DFT results

CaBeO2 in I-42d was studied in GGA-PBEsol, where its elastic tensor component C33 equals 121.6 GPa, its elastic tensor component C44 equals 81.05 GPa, its VRH Poisson's ratio equals 0.327, its polycrystalline longitudinal sound velocity equals 7.768 km s⁻¹, its v_t (polycrystal) equals 3.942 km s⁻¹ and its elastic Debye temperature θ_D equals 609.3 K.